First-principles data

crystal & space group & case & functional & remark & result \\
\hline
AuCu4Ag2In2 & C2/m & - & PBEsol & - & volume 15.3 Å³ per atom \\
BiSb$_{3}$S$_{3}$ & R$\bar{3}$m & - & optB88-vdW & doubtful: it includes the strain energy of another functional's geometry & formation energy -0.30 eV per atom \\
AuAg$_{6}$ & R$\bar{3}$m & at 7.5 GPa & WC & - & density of states within about 0.2 eV of the Fermi level 0.271 states/eV per atom \\
Co$_{2}$N & Pnnm & - & r2SCAN & doubtful & formation energy 0.15 eV per atom \\
Na2Ta2Se3S & P3m1 & - & PBEsol & doubtful & static dielectric constant 13.4 \\
ZnO & F-43m & +3.38% shear strain between [110] and [001] & PBEsol+U & - & energy relative to the unstrained cell 2.717 meV/atom; shear stress 2.189 GPa \\
TeS$_{3}$O$_{8}$ & C2 & - & PBEsol & - & volume 16.8 Å³ per atom \\
TiNb$_{3}$Se$_{8}$ & P$\bar{3}$m1 & - & r2SCAN+D3(BJ) & - & density of states within about 0.4 eV of the Fermi level 0.522 states/eV per atom \\